DFT results

compound, symmetry, case, theory, mean distance to the nearest neighbour [Å], distance between the film's outermost nuclei [Å], shortest distance between two atoms [Å]
UCoAs2, No. 129, "(100) surface, 5.9-Å-thick slab", PBEsol, 2.529, 4.184, 2.284